First-principles data

formula  system  method  remark  result
reaction AlCl2(OH)(g) + e⁻ → AlCl(OH)(g) + Cl⁻(g)  -  B2GP-PLYP-D3(BJ)//ωB97X-D3(BJ)  not checked against measurements  thermochemical threshold energy at 0 K 1.45 eV
clean Mo(110) surface after uptake of 21.5 F atoms/nm²  reaction 1/2 F2(g) → F(surface), simulation cell with a 0.84 nm² cross-section parallel to the surface  r2SCAN+rVV10  this method missed its lab check; a rebuilt layer, which a real surface needn't reach  mean reaction energy (from zero up to this coverage) -3.85 eV; mean reaction energy (from 14.3 per nm² up to this coverage) -2.99 eV
gas-phase elimination of an atomic fluorine anion from TaH2F⁻ to leave TaH2  -  ωB97M-V//ωB97X-D3(BJ)  not checked against measurements; a ground state's spin is unsure  dissociation energy at 0 K 4.20 eV
gas-phase dissociation Y(EtCp)3⁺ → Y(EtCp)2 + EtCp⁺  -  ωB97M-V//ωB97X-D3(BJ)  not checked against measurements; a ground state's spin is unsure  dissociation energy at 0 K 5.24 eV